When the exchange reaction NbI$_{5}$(g) + BCl$_{3}$(g) → NbClI$_{4}$(g) + BCl$_{2}$I(g) is calculated with transition-state theory with Eckart tunneling on PBE0-D3(BJ)//ωB97X-D3(BJ) (remark: not checked against measurements), the common logarithm of the high-pressure limiting rate coefficient in cm³ molecule⁻¹ s⁻¹ at 100 °C is -17.8, the common logarithm of the high-pressure limiting rate coefficient in cm³ molecule⁻¹ s⁻¹ at 200 °C is -17.2, the common logarithm of the high-pressure limiting rate coefficient in cm³ molecule⁻¹ s⁻¹ at 300 °C is -16.8 and the common logarithm of the high-pressure limiting rate coefficient in cm³ molecule⁻¹ s⁻¹ at 400 °C is -16.5.

We ran transition-state theory with Eckart tunneling on ωB97M-V//ωB97X-D3(BJ) on the gas-phase conversion of Ti(OH)$_{2}$I$_{2}$ to Ti(OH)$_{3}$I via protonolysis by H$_{2}$O with release of HI (remark: this method missed its lab check on rates) and found that its log10 of the fraction of collisions leading to reaction at 100 °C (high-pressure limit) is -6.9, its log10 of the fraction of collisions leading to reaction at 200 °C (high-pressure limit) is -6.4, its log10 of the fraction of collisions leading to reaction at 300 °C (high-pressure limit) is -6.1 and its log10 of the fraction of collisions leading to reaction at 400 °C (high-pressure limit) is -5.8.

When the reaction Si-C + H2S → Si-SH + H-C of one molecule with one Si-C bond in hydrogenated amorphous silicon carbide (SiC:H) with 42% H (modelled as Si40C44H60) (at one 1.9 Å bond picked for a low transition state, with the attacked Si bonded to 4 C, and the leaving C to 4 Si at angles of 86°, 121° and 122° to the bond) is calculated with r2SCAN on r2SCAN+rVV10 geometries (remark: the same calculation in r2SCAN+rVV10 missed its lab check on reaction energies; the glass is a bond-switching model), the reaction energy relative to the gas-phase molecule and the pristine glass (negative = exothermic) is 1.59 eV.

When the reaction InCl3(g) → InCl2* + Cl* (dissociative adsorption; the two halves go to neighbouring atoms of two dimers in one row) at whichever two nearby dimer atoms give the lowest path (bare Ge and bare Ge) on unpassivated, adsorbate-free Ge(001) surface, 2×1 (2.56 nm² simulation cell) is calculated with RPBE//r2SCAN+rVV10 (remark: not checked against measurements), the ΔE$_{ads}$ before reaction (negative if bound) is -1.59 eV.

When the aluminum-oxygen pair (Al$_\text{Si}$–O$_\text{i}$) in 4H-SiC (ground-state configuration in each charge state) is calculated with DFT (r2SCAN) (remark: one charge would lose its carrier to a band; not checked against measurements), the (+/0) donor level above the valence band is -0.07 eV, the d(E$_{T}$ − E$_{V}$)/dp, +1/0 level is 3 meV/GPa and the pressure coefficient of the depth of the (+1/0) charge transition level below the conduction band edge is 0 meV/GPa.

When the B adatom on Ir(100) (B areal density 1.7 nm⁻², minimum-energy site) is calculated with rev-vdW-DF2 (remark: the real surface reconstructs, unlike this one), the maximum atomic displacement d$_{max}$ in the host is 0.10 Å and the host-lattice strain energy is 0.24 eV.

We ran transition-state theory with Eckart tunneling on ωB97M-V//ωB97X-D3(BJ) on the abstraction Rh(EtCp)(CO)2(g) + OH(g) → Rh(cyclo[C(CHCH$_{3}$)CHCHCHCH])(CO)$_{2}$(g) + H$_{2}$O(g) (remark: not checked against measurements; overstated, as the saddle lies below the reactants) and found that its log10 of the fraction of collisions leading to reaction at 100 °C (high-pressure limit) is -0.9, its log10 of the fraction of collisions leading to reaction at 200 °C (high-pressure limit) is -1.5, its log10 of the fraction of collisions leading to reaction at 300 °C (high-pressure limit) is -2.0 and its log10 of the fraction of collisions leading to reaction at 400 °C (high-pressure limit) is -2.2.

When an ordered monolayer of the phosphonic acid C6H7O3P (R-PO(OH)2 → RPO3H* + H*, R = phenyl, H* on a surface anion) on clean (1$\bar{1}$02) facet of α-phase Al$_{2}$O$_{3}$ (surface density 4.11 molecules per nm², 2 in each cell) is calculated with rev-vdW-DF2 (remark: this kind of calculation missed its lab check; such changes were mostly too negative; protons moved, so the layer isn't quite the equation's product), the work function shift relative to the uncoated surface, from the vacuum potential step in the absence of band bending is -0.78 eV.

When the magnesium-sulfur pair (MgC–SC) in cubic diamond (C) (ground-state configuration in each charge state) is calculated with hybrid DFT (HSE06) (remark: the spin is unsure), the defect relaxation volume in charge state +2 at E$_{F}$ = E$_{VBM}$ is 16.5 Å³, the charge-state +2 relaxation volume, Fermi level pinned to the conduction band edge is 18.2 Å³, the min. slope of formation energy vs. (001) biaxial tensile strain across orientational variants of the defect, q = +2, E$_{F}$ = VBM is -872 meV/%, the largest (most positive) strain derivative of the formation energy among defect orientations, (001) biaxial tension, charge state +2, Fermi level at the valence band maximum is -843 meV/%, the minimum ∂E$_{form}$/∂ε over orientations, uniaxial tension along [110] with lateral relaxation, charge state +2, Fermi level at E$_{v}$ is -516 meV/% and the upper limit over orientations of the formation energy vs. tensile strain slope, uniaxial stress along [110], charge +2, Fermi energy at the valence band edge is -322 meV/%.

We ran DFT (r2SCAN) on Al on Ga's site next to Zr on Ga's site in β-Ga2O3 in C2/m (charge +1, on the Ga site with 6 O at 1.94 to 2.07 Å) (remark: such values missed their lab check, which had only other elements) and found that its initial-state Ga 2p BE shift vs. pristine bulk (one atom, 4.7 Å from defect center) is 0.45 eV.

We ran rev-vdW-DF2 on Nb_2 supported on Si(100)(2×1)-H, two H per dimer (one on each dimer atom) (most stable isomer identified, with any surface reaction) (remark: the same calculation in r2SCAN+rVV10 missed its lab check; an atom lies within the surface; the lowest form lies wholly beneath the top layer; it reacts with the surface, and a lower structure may well be missing; the program warned about an electronic state) and found that its E$_{bind}$ per atom, free-atom reference (positive = stable) is 5.21 eV.

When an O atom (neighbours Ga at 1.85 Å (which has 4 O), In at 2.11 Å (5 O), In at 2.13 Å (5 O); 2.42 Å from the defect) at an O vacancy (charge +2; the missing O was bonded to 1 In, 1 Ga and 2 Zn; nearest metals Ga at 2.2 Å, In at 2.4 Å, Zn at 2.7 Å, Zn at 2.9 Å and Ga at 3.3 Å) in a-InGaZnO$_{4}$ (cooling rate 270 K/ps) (spectral broadening 1 eV, measured ZnO peak used as the energy calibration standard) is calculated with LAK with a full core hole on r2SCAN geometries (remark: such values missed their lab check; a learned potential made the glass), the O K-edge onset energy (σ = 0.25 Mb) is 531.45 eV, the center of gravity of the O K-edge absorption from 528 to 548 eV is 538.15 eV, the oxygen K-edge absorption peak energy (1st of 3 peaks) is 532.4 eV, the energy of the 2nd of 3 peaks in the O K-edge XANES is 534.0 eV and the energy position of peak 3 of 3 in the O K-edge absorption spectrum is 538.8 eV.